Calculated properties

Co2PdSi2 in P3m1 / DFT (r2SCAN) / density of states within about 0.2 eV of the Fermi level: 0.584 states/eV per atom / spin polarisation near the Fermi level: -35.93 % / largest spin moment on one atom: 2.143 μB